Calculated properties

HSE predicts that V on Si's site near the interface of SiO2 on the polar faces of 4H-SiC (1.3 Å into the 4H-SiC from interface 2, the C face, (000-1), of 4H-SiC against SiO2, at a site bonded to 4 C) (remark: one site in one model) has a (0/-1) charge transition level above the VBM of amorphous SiO2 of 4.54 eV and a (0/-1) charge transition level below the CBM of amorphous SiO2 of 2.93 eV.